DFT results

amorphous HfO2 with 6.7 OH per nm², reaction O-H* + HfCp(NMe2)3 → O-Hf(C5H5)(NMe2)2* + HNMe2 (HfCp(NMe2)3 = (cyclopentadienyl)tris(dimethylamido)hafnium) at a full inhibitor layer of ethanol (bound by EtOH + OH* → C2H5O* + H2O; 5.9 per nm²), 1.19 nm² cell; r²SCAN+rVV10 (remark: not checked against measurements; a surface atom is drawn up, over an unknown barrier; one patch of a glass that a learned potential made); reaction energy from the separated reactants to the adsorbed products 1.05 eV; reaction energy from the separated reactants to the separated products 0.67 eV
an isolated pair of neutral Li and Tl atoms, lowest electronic state found, classical scattering by the repulsive part of the potential, by centre-of-mass energy; scalar-relativistic PBE0 (remark: not checked against measurements); MTCS at 100 eV 2.40 Å²; MTCS at 300 eV 1.27 Å²; MTCS at 1000 eV 0.563 Å²; MTCS at 3000 eV 0.237 Å²
gaseous LuI2, name: lutetium diiodide; ωB97M-V//ωB97X-D3(BJ); Lu 6s character of the orbital vacated on vertical ionization 60 %; Lu 5d character of the orbital vacated on vertical ionization 17 %; I 5p character of the orbital vacated on vertical ionization 7 %; fraction of the vertically ionized orbital outside the occupied free-atom shells 15 %; RMS radius of the orbital vacated by vertical ionization 1.9 angstrom
electron-impact ion-pair formation from gas-phase CF3O giving COF2⁺ and F⁻, parent molecule: trifluoromethoxy radical; ωB97M-V//ωB97X-D3(BJ) (remark: not checked against measurements); reaction threshold energy from thermochemistry at 0 K 10.56 eV
cleavage of the CoFCl–F bond in gas-phase CoF2Cl; CCSD(T)//ωB97X-D3(BJ) (remark: not checked against measurements); dissociation energy at 0 K 3.10 eV
MnP-type NiSi(010) with one surface Ni vacancy per cell, lateral cell area of 114 Å²; r²SCAN (remark: not checked against measurements); share of surface-reflected electrons that conserve k∥ 0.78; electron interband reflection coefficient 0.32
F adatom on CsCl-type ScAl(110), one per surface cell, lateral cell area of 128 Å²; PBEsol + Boltzmann transport (remark: the same calculation in r2SCAN missed its lab check on pure metals; the bare face reconstructs in this cell); diffusivity of surface scattering, 1 - p (0 if perfectly specular) 0.158; one surface's contribution to (ρ − ρ_0)d in a thick film, averaged over all current directions 6.01 μΩ cm nm; Δρ·d per surface, thick-film limit, I ∥ [001] 4.54 μΩ cm nm; Δρ·d per surface, thick-film limit, I ∥ [1-10] 7.39 μΩ cm nm; σ_diff per defect 14.5 Å²; resistivity-thickness product increment from surface defects, per unit areal density (1 nm⁻²), referenced to the clean surface 5.51 μΩ cm nm
non-crystalline SiO2 with 4.1 surface OH groups per square nanometer, reaction O-H* + HfCl4 → O-HfCl3* + HCl at a full inhibitor layer of (dimethylamino)trimethylsilane (bound by SiMe3(NMe2) + H* → SiC3H9* + C2H7N; 2.8 per nm²), 1.45 nm² periodic slab, gas held at 10 Pa; transition-state theory on HSE06-D3(BJ)//r²SCAN+rVV10 (remark: not checked against measurements; one patch of a glass that a learned potential made; the slab has a lower form; with estimated vibrations); Arrhenius E_a of the reaction from the adsorbed state at 250 °C 1.32 eV; log10(k/s⁻¹) from the adsorbed state at 250 °C -1.1; base-10 logarithm of the reverse rate coefficient in s⁻¹ at 250 °C 5.8; log10 of the reactive sticking coefficient at 250 °C -12.2
baddeleyite (ZrO2), Ru_i diffusion, path: the lowest for long-range travel within one plane, charge +1; PBEsol (remark: a rival form or path lies close; not checked against measurements); volume of migration, defined as +∂E_m/∂p -1.1 Å3
(100) face of bare copper, ordered monolayer of the carboxylic acid C3H6O2 (R-COOH → RCOO* + ½ H2, R = ethyl), 4.51 × 10¹⁴ molecules/cm², 2 per cell; r²SCAN+rVV10 on rev-vdW-DF2 geometries (remark: this kind of calculation missed its lab check; such changes were mostly too negative); Φ_coated − Φ_uncoated -0.88 eV
amorphous In2O3 (a-In2O3), In atom (bonded to 5 O; to 6 O without the defect; 2.69 Å from the defect) at an O vacancy (charge +2; the missing O was bonded to 3 In; nearest metals In at 2.5 Å, In at 2.7 Å, In at 2.8 Å, In at 2.9 Å and In at 3.6 Å); LAK on r²SCAN geometries (remark: such values missed their lab check, which had only other elements; a learned potential made the glass); ¹¹⁵In NQCC (C_Q) 304 MHz
MgNi2Sn (space group Fm-3m); r²SCAN (remark: not checked against measurements); λ_e-ph 0.336; transport EPC constant λ_tr 0.381; ω_log 12.9 meV
CH3CH* on mixed Ru/Si-terminated RuSi(110) (CsCl structure); RPBE//rev-vdW-DF2 (remark: the same calculation in rev-vdW-DF2 missed its lab check); formation energy w.r.t. CH4(g) + H2(g) 2.68 eV
dissociation of adsorbed cyclo[CH(SiH3)CHCHCHCH] into adsorbed Cp and SiH3 on Si-terminated PtSi(011) (lattice parameters b < a < c); RPBE//rev-vdW-DF2; barrier height from the adsorbed reactant to the transition state 1.56 eV; TS energy vs. gas-phase reactant 0.61 eV
ferroelectric Pca2_1 Hf0.5Zr0.5O2(111) film sandwiched between Ru(0001) electrodes under short-circuit conditions, 6 cation planes thick, ordered alloy, hcp Ru strained to fit the film, abrupt single-domain model, polarization counted from cubic fluorite, with Nb in place of all the outermost cations and 1/2 O added for each outermost cation at its top interface; TASK on r²SCAN+rVV10 geometries (remark: not checked against measurements; such voltages were far off in lab checks, mostly with the wrong sign); built-in potential difference at zero D field (electron SBH, top minus bottom) -0.43 V
Y-substituted wurtzite Al0.75Sc0.25N (16.7% cation-site substitution), (0001) film, -3% biaxial strain, Al28Sc12Y8N48 SQS cell, homogeneous polarization switching via the h-BN-like structure; LDA (remark: the same calculation in r2SCAN+rVV10 missed its lab check; real films switch at far lower fields); intrinsic coercive field from max. dE/dP along the path, forward switching 45.5 MV/cm; E_c,int from the path's maximum slope, backward direction 44.1 MV/cm